With HSE06 hybrid DFT, we obtain for IrO2 in P42/mnm a spin magnetic moment of Ir of 0.42 μB. Calculations on BaIrO3 in Pm-3m with rVV10 yield a spin magnetic moment of Ir of 0.00 μB.